Calculations on Pt2PdNiSi4 (Pm) with DFT (PBEsol) yield a formation energy of -0.67 eV per atom.

With LAK, we obtain for Al1 Nb1 O4 (P-4m2, #115) a formation energy of -2.84 eV per atom.

Calculations on N4 Pd4 Sn1 (P-43m, #215) with DFT (PBE) (remark: doubtful: it includes the strain energy of another functional's geometry) yield a formation energy of 1.07 eV per atom.

With DFT (PBEsol), we obtain for Ag2 K2 Se1 Te1 (P4mm, #99) a formation energy of -0.61 eV per atom.